DFT results

SrMoAsO6 (P312)
functional: r2SCAN+U
field gradient Vzz (O): 7.47 ×10²¹ V/m²
field gradient's asymmetry (O): 0.52
quadrupole coupling size (O): 4.62 MHz
highest NQR line (O): 1.32 MHz